formula, symmetry, case, method, remark, result
PtNiCu₂Al₄, No. 47, -, BEEF-vdW, -, mean atomic volume 14 Å³ per atom
SrMg₂Ti₂O₇, No. 44, -1% axial strain in the [100] direction, DFT (PBEsol), -, "lowest q = 0 optical phonon frequency ν_opt (minus sign if imaginary) -70.54 cm^-1; relative permittivity ε_r (electronic contribution, averaged over directions) 4.977; n_∞ (orientational average) 2.231"
MoAu₃, No. 59, -, DFT (r2SCAN), doubtful, lowest q = 0 optical phonon frequency ν_opt (minus sign if imaginary) 35.39 cm^-1
Ba₂FeSbO₆, No. 225, -, PET-OMat-S (machine-learned potential), not the ground state, bulk modulus 135 GPa